{"formula": "Ba2BiTaO6", "sg": "R-3", "case": "Lu substituting for Ta, 1 in 4", "xc": "r²SCAN+rVV10", "substitution energy [eV]": 2.38}
{"formula": "Al3 Rh1", "sg": "P6₃/mmc", "case": "(0001)-oriented surface, d_slab = 7.7 Å", "xc": "HSE06", "work function [eV]": 3.56}
{"formula": "Hf1 S1", "sg": "I4₁md", "case": "(110)-oriented surface, d_slab = 17.9 Å", "xc": "HISS", "ionization potential [eV]": 2.92}
{"formula": "Mo1 Ta1 V1", "sg": "P4/nmm", "xc": "TM", "remark": "doubtful: it includes the strain energy of another functional's geometry", "energy of formation [eV per atom]": -0.08}
{"formula": "ordered GeS₀.₄Se₀.₂Te₀.₄", "sg": "Cm", "case": "(010)-oriented surface, d_slab = 7.9 Å", "xc": "HSE06", "ionization potential [eV]": 5.02}
{"formula": "BaPt3", "sg": "R-3m", "case": "(11-20) surface, 6.8 Å film", "xc": "PBEsol", "calculated band gap [eV]": 0.00}
{"formula": "Cu2CdSiS4", "sg": "Pmn21", "case": "Pd substituting for Cd, 1 in 4", "xc": "HSE06", "substitution energy [eV]": 1.94}
{"formula": "S2 Zr1", "case": "Se substitutional on S in a sheet, dopant: Se, 3.12%", "xc": "r2SCAN", "ionization potential [eV]": 6.78}